First-principles data

two-atom system of uncharged Ga and Os in free space, lowest electronic state found, classical scattering by the repulsive part of the potential, Ga striking Os at rest, by laboratory energy; scalar-relativistic r2SCAN (remark: not checked against measurements); nuclear stopping cross section (at 137 eV) 242 eV Å²; nuclear stopping cross section (at 410 eV) 466 eV Å²; nuclear stopping cross section (at 1367 eV) 888 eV Å²; nuclear stopping cross section (at 4100 eV) 1510 eV Å²
two-atom system of uncharged Mg and Hg in free space, lowest electronic state found, classical scattering by the repulsive part of the potential, Hg striking Mg at rest, by laboratory energy; scalar-relativistic r2SCAN (remark: not checked against measurements); nuclear stopping cross section (at 925 eV) 722 eV Å²; nuclear stopping cross section (at 2776 eV) 1310 eV Å²; nuclear stopping cross section (at 9253 eV) 2220 eV Å²; nuclear stopping cross section (at 27759 eV) 3340 eV Å²
two-atom system of uncharged Mn and Rh in free space, lowest electronic state found, classical scattering by the repulsive part of the potential, Mn striking Rh at rest, by laboratory energy; scalar-relativistic r2SCAN (remark: not checked against measurements); nuclear stopping cross section (at 153 eV) 256 eV Å²; nuclear stopping cross section (at 460 eV) 497 eV Å²; nuclear stopping cross section (at 1534 eV) 949 eV Å²; nuclear stopping cross section (at 4602 eV) 1520 eV Å²
two-atom system of uncharged Ar and Ge in free space, lowest electronic state found, classical scattering by the repulsive part of the potential, Ge striking Ar at rest, by laboratory energy; scalar-relativistic r2SCAN (remark: not checked against measurements); nuclear stopping cross section (at 282 eV) 482 eV Å²; nuclear stopping cross section (at 845 eV) 822 eV Å²; nuclear stopping cross section (at 2818 eV) 1360 eV Å²; nuclear stopping cross section (at 8454 eV) 1990 eV Å²
two-atom system of uncharged Mg and Re in free space, lowest electronic state found, classical scattering by the repulsive part of the potential, Re striking Mg at rest, by laboratory energy; scalar-relativistic r2SCAN (remark: not checked against measurements); nuclear stopping cross section (at 866 eV) 676 eV Å²; nuclear stopping cross section (at 2598 eV) 1210 eV Å²; nuclear stopping cross section (at 8661 eV) 2050 eV Å²; nuclear stopping cross section (at 25984 eV) 3110 eV Å²
two-atom system of uncharged F and La in free space, lowest electronic state found, classical scattering by the repulsive part of the potential, La striking F at rest, by laboratory energy; scalar-relativistic r2SCAN (remark: not checked against measurements; the basis may hold a barely bound electron too tightly); nuclear stopping cross section (at 24934 eV) 2450 eV Å²
an isolated pair of neutral Ar and Sr atoms, lowest electronic state found, classical scattering by the repulsive part of the potential, Sr striking Ar at rest, by laboratory energy; scalar-relativistic r2SCAN (remark: not checked against measurements); nuclear stopping cross section (at 319 eV) 619 eV Å²; nuclear stopping cross section (at 958 eV) 1050 eV Å²; nuclear stopping cross section (at 3193 eV) 1660 eV Å²; nuclear stopping cross section (at 9580 eV) 2380 eV Å²
two-atom system of uncharged I and Hg in free space, lowest electronic state found, classical scattering by the repulsive part of the potential, I striking Hg at rest, by laboratory energy; scalar-relativistic r2SCAN (remark: not checked against measurements); nuclear stopping cross section (at 163 eV) 462 eV Å²; nuclear stopping cross section (at 490 eV) 919 eV Å²; nuclear stopping cross section (at 1633 eV) 1790 eV Å²; nuclear stopping cross section (at 4898 eV) 3000 eV Å²
two-atom system of uncharged Co and Ni in free space, lowest electronic state found, classical scattering by the repulsive part of the potential, Ni striking Co at rest, by laboratory energy; scalar-relativistic r2SCAN (remark: not checked against measurements); nuclear stopping cross section (at 200 eV) 313 eV Å²; nuclear stopping cross section (at 599 eV) 589 eV Å²; nuclear stopping cross section (at 1996 eV) 1060 eV Å²; nuclear stopping cross section (at 5988 eV) 1690 eV Å²
an isolated pair of neutral Ne and Rb atoms, lowest electronic state found, classical scattering by the repulsive part of the potential, Rb striking Ne at rest, by laboratory energy; scalar-relativistic r2SCAN (remark: not checked against measurements); nuclear stopping cross section (at 524 eV) 506 eV Å²; nuclear stopping cross section (at 1571 eV) 862 eV Å²; nuclear stopping cross section (at 5235 eV) 1410 eV Å²; nuclear stopping cross section (at 15706 eV) 1890 eV Å²
two-atom system of uncharged F and Hf in free space, lowest electronic state found, classical scattering by the repulsive part of the potential, Hf striking F at rest, by laboratory energy; scalar-relativistic r2SCAN (remark: not checked against measurements); nuclear stopping cross section (at 1040 eV) 522 eV Å²; nuclear stopping cross section (at 3119 eV) 973 eV Å²; nuclear stopping cross section (at 10395 eV) 1730 eV Å²; nuclear stopping cross section (at 31185 eV) 2560 eV Å²
an isolated pair of neutral Te and Ir atoms, lowest electronic state found, classical scattering by the repulsive part of the potential, Ir striking Te at rest, by laboratory energy; scalar-relativistic r2SCAN (remark: not checked against measurements); nuclear stopping cross section (at 251 eV) 682 eV Å²; nuclear stopping cross section (at 752 eV) 1360 eV Å²; nuclear stopping cross section (at 2506 eV) 2630 eV Å²; nuclear stopping cross section (at 7519 eV) 4440 eV Å²
two-atom system of uncharged Mg and Pt in free space, lowest electronic state found, classical scattering by the repulsive part of the potential, Pt striking Mg at rest, by laboratory energy; scalar-relativistic r2SCAN (remark: not checked against measurements); nuclear stopping cross section (at 903 eV) 677 eV Å²; nuclear stopping cross section (at 2708 eV) 1240 eV Å²; nuclear stopping cross section (at 9026 eV) 2150 eV Å²; nuclear stopping cross section (at 27079 eV) 3240 eV Å²
two-atom system of uncharged Rh and Ir in free space, lowest electronic state found, classical scattering by the repulsive part of the potential, Rh striking Ir at rest, by laboratory energy; scalar-relativistic r2SCAN (remark: not checked against measurements); nuclear stopping cross section (at 154 eV) 342 eV Å²; nuclear stopping cross section (at 461 eV) 699 eV Å²; nuclear stopping cross section (at 1535 eV) 1400 eV Å²; nuclear stopping cross section (at 4606 eV) 2390 eV Å²
two-atom system of uncharged Rb and Ta in free space, lowest electronic state found, classical scattering by the repulsive part of the potential, Ta striking Rb at rest, by laboratory energy; scalar-relativistic r2SCAN (remark: not checked against measurements); nuclear stopping cross section (at 312 eV) 696 eV Å²; nuclear stopping cross section (at 935 eV) 1320 eV Å²; nuclear stopping cross section (at 3117 eV) 2460 eV Å²; nuclear stopping cross section (at 9351 eV) 4080 eV Å²
two-atom system of uncharged Na and Sb in free space, lowest electronic state found, classical scattering by the repulsive part of the potential, Na striking Sb at rest, by laboratory energy; scalar-relativistic r2SCAN (remark: not checked against measurements); nuclear stopping cross section (at 119 eV) 115 eV Å²; nuclear stopping cross section (at 357 eV) 209 eV Å²; nuclear stopping cross section (at 1189 eV) 342 eV Å²; nuclear stopping cross section (at 3566 eV) 484 eV Å²
an isolated pair of neutral La and Ir atoms, lowest electronic state found, classical scattering by the repulsive part of the potential, Ir striking La at rest, by laboratory energy; scalar-relativistic r2SCAN (remark: not checked against measurements); nuclear stopping cross section (at 238 eV) 621 eV Å²; nuclear stopping cross section (at 715 eV) 1290 eV Å²; nuclear stopping cross section (at 2384 eV) 2590 eV Å²; nuclear stopping cross section (at 7151 eV) 4410 eV Å²
two-atom system of uncharged N and Na in free space, lowest electronic state found, classical scattering by the repulsive part of the potential, Na striking N at rest, by laboratory energy; scalar-relativistic r2SCAN (remark: not checked against measurements); nuclear stopping cross section (at 264 eV) 199 eV Å²; nuclear stopping cross section (at 792 eV) 309 eV Å²; nuclear stopping cross section (at 2641 eV) 434 eV Å²; nuclear stopping cross section (at 7924 eV) 459 eV Å²
an isolated pair of neutral Cl and Ti atoms, lowest electronic state found, classical scattering by the repulsive part of the potential, Cl striking Ti at rest, by laboratory energy; scalar-relativistic r2SCAN (remark: not checked against measurements); nuclear stopping cross section (at 174 eV) 279 eV Å²; nuclear stopping cross section (at 522 eV) 493 eV Å²; nuclear stopping cross section (at 1741 eV) 779 eV Å²; nuclear stopping cross section (at 5222 eV) 1040 eV Å²
an isolated pair of neutral Ti and Zr atoms, lowest electronic state found, classical scattering by the repulsive part of the potential, Zr striking Ti at rest, by laboratory energy; scalar-relativistic r2SCAN (remark: not checked against measurements); nuclear stopping cross section (at 291 eV) 506 eV Å²; nuclear stopping cross section (at 872 eV) 956 eV Å²; nuclear stopping cross section (at 2906 eV) 1720 eV Å²; nuclear stopping cross section (at 8717 eV) 2540 eV Å²
an isolated pair of neutral Pt and Au atoms, lowest electronic state found, classical scattering by the repulsive part of the potential, Pt striking Au at rest, by laboratory energy; scalar-relativistic r2SCAN (remark: not checked against measurements); nuclear stopping cross section (at 199 eV) 573 eV Å²; nuclear stopping cross section (at 597 eV) 1150 eV Å²; nuclear stopping cross section (at 1990 eV) 2300 eV Å²; nuclear stopping cross section (at 5971 eV) 4030 eV Å²
two-atom system of uncharged Cl and Ge in free space, lowest electronic state found, classical scattering by the repulsive part of the potential, Cl striking Ge at rest, by laboratory energy; scalar-relativistic r2SCAN (remark: not checked against measurements); nuclear stopping cross section (at 149 eV) 231 eV Å²; nuclear stopping cross section (at 446 eV) 399 eV Å²; nuclear stopping cross section (at 1488 eV) 676 eV Å²; nuclear stopping cross section (at 4464 eV) 973 eV Å²
isolated system of two neutral ruthenium atoms, lowest electronic state found, classical scattering by the repulsive part of the potential, Ru striking Ru at rest, by laboratory energy; scalar-relativistic r2SCAN (remark: not checked against measurements); nuclear stopping cross section (at 200 eV) 441 eV Å²; nuclear stopping cross section (at 600 eV) 898 eV Å²; nuclear stopping cross section (at 2000 eV) 1780 eV Å²; nuclear stopping cross section (at 6000 eV) 2900 eV Å²
two-atom system of uncharged Co and Tc in free space, lowest electronic state found, classical scattering by the repulsive part of the potential, Tc striking Co at rest, by laboratory energy; scalar-relativistic r2SCAN (remark: not checked against measurements); nuclear stopping cross section (at 266 eV) 451 eV Å²; nuclear stopping cross section (at 798 eV) 882 eV Å²; nuclear stopping cross section (at 2661 eV) 1700 eV Å²; nuclear stopping cross section (at 7984 eV) 2750 eV Å²
an isolated pair of neutral Ni and Sb atoms, lowest electronic state found, classical scattering by the repulsive part of the potential, Sb striking Ni at rest, by laboratory energy; scalar-relativistic r2SCAN (remark: not checked against measurements); nuclear stopping cross section (at 307 eV) 582 eV Å²; nuclear stopping cross section (at 922 eV) 1130 eV Å²; nuclear stopping cross section (at 3075 eV) 2040 eV Å²; nuclear stopping cross section (at 9224 eV) 3260 eV Å²
two-atom system of uncharged F and Y in free space, lowest electronic state found, classical scattering by the repulsive part of the potential, F striking Y at rest, by laboratory energy; scalar-relativistic r2SCAN (remark: not checked against measurements); nuclear stopping cross section (at 121 eV) 96.3 eV Å²; nuclear stopping cross section (at 364 eV) 176 eV Å²; nuclear stopping cross section (at 1214 eV) 294 eV Å²; nuclear stopping cross section (at 3641 eV) 396 eV Å²
two-atom system of uncharged N and Pb in free space, lowest electronic state found, classical scattering by the repulsive part of the potential, Pb striking N at rest, by laboratory energy; scalar-relativistic r2SCAN (remark: not checked against measurements); nuclear stopping cross section (at 1579 eV) 598 eV Å²; nuclear stopping cross section (at 4738 eV) 1070 eV Å²; nuclear stopping cross section (at 15793 eV) 1800 eV Å²; nuclear stopping cross section (at 47378 eV) 2550 eV Å²
two-atom system of uncharged Mo and Au in free space, lowest electronic state found, classical scattering by the repulsive part of the potential, Au striking Mo at rest, by laboratory energy; scalar-relativistic r2SCAN (remark: not checked against measurements); nuclear stopping cross section (at 305 eV) 700 eV Å²; nuclear stopping cross section (at 916 eV) 1380 eV Å²; nuclear stopping cross section (at 3053 eV) 2720 eV Å²; nuclear stopping cross section (at 9158 eV) 4570 eV Å²
two-atom system of uncharged V and Pt in free space, lowest electronic state found, classical scattering by the repulsive part of the potential, Pt striking V at rest, by laboratory energy; scalar-relativistic r2SCAN (remark: not checked against measurements); nuclear stopping cross section (at 483 eV) 651 eV Å²; nuclear stopping cross section (at 1449 eV) 1280 eV Å²; nuclear stopping cross section (at 4830 eV) 2470 eV Å²; nuclear stopping cross section (at 14489 eV) 4030 eV Å²